Iridium-193 Mössbauer spectra of monoclinic MnRhIr4 intermetallic in C2/m was studied in r2SCAN, where its average isomer shift relative to Ir metal equals 0.39 mm/s. monoclinic C12H2F8N2S4 in P21/c was studied in r²SCAN+rVV10, where its formation energy relative to the convex hull equals 314 meV atom⁻¹, its cohesive energy of the solid equals 4.99 eV/atom and its density equals 2.13 g/cm^3. Within r²SCAN+U, monoclinic V2OF5 in Pc is found to have a formation energy relative to the convex hull of 6 meV atom⁻¹ and a density of 3.54 g/cm^3. Within r2SCAN, monoclinic Li2PbO3 (lithium lead oxide) in C2/c is found to have a formation energy relative to the convex hull of 9 meV atom⁻¹, a cohesive energy of the solid of 3.99 eV/atom, a density of 6.88 g/cm^3 and an energy of formation including the spin-orbit interaction of -1.535 eV/atom.